DFT (r2SCAN) run on BaAgPSe4 in I-4 (remark: doubtful: it relaxed to a cell whose proportions differ from the given one's by over 8%) finished: hole mass (harmonic mean over directions) = 1.853 m_e, median energy of the optical transitions = 5.130 eV
rVV10 run on triclinic C4H5N3Se in P-1, using the C4H5N3S cell parameters (remark: doubtful) finished: hole mass (harmonic mean over directions) = 2.692 m_e
DFT (PBEsol) run on orthorhombic LiAgBaSe2 in Cmme (remark: doubtful) finished: hole mass (harmonic mean over directions) = 0.599 m_e
r²SCAN+D3(BJ) run on triclinic C4H12Br6O4Ta2 in P-1, at a pressure of 1.5 GPa (remark: doubtful) finished: hole mass (harmonic mean over directions) = 3.376 m_e
WC run on tetragonal CuBaTeF in P4/nmm finished: hole mass (harmonic mean over directions) = 0.474 m_e
DFT (PBEsol) run on monoclinic GaScCl6 in C2 finished: hole mass (harmonic mean over directions) = 1.775 m_e
DFT-LDA run on monoclinic Cd2CaCs2Te4 in C2/m finished: hole mass (harmonic mean over directions) = 0.467 m_e
DFT (r2SCAN) run on monoclinic Be2Si2P3As in C2 finished: hole mass (harmonic mean over directions) = 0.284 m_e, shear modulus (Hill average) = 73.32 GPa, Young's modulus (Hill average) = 175.3 GPa, Poisson's ratio (Hill average) = 0.195, longitudinal speed of sound in a polycrystal = 8.145 km/s
DFT (r2SCAN) run on monoclinic bismuth tungstate in C2/m, -3% (100) biaxial strain, out-of-plane dimension fixed (remark: doubtful) finished: hole mass (harmonic mean over directions) = 2.143 m_e
DFT (r2SCAN) run on hexagonal Hf2N2Se in P63/mmc, +1.6% (0001) biaxial strain, out-of-plane dimension fixed finished: hole mass (harmonic mean over directions) = 0.423 m_e, energy relative to the unstrained cell = 9.693 meV/atom, mean in-plane stress, positive in tension = 6.487 GPa
DFT (r2SCAN) run on rhombohedral TlIF6 in R-3m finished: hole mass (harmonic mean over directions) = 4.215 m_e
DFT (r2SCAN) run on monoclinic PbAgLiK2O4 in Cm (remark: doubtful) finished: hole mass (harmonic mean over directions) = 4.813 m_e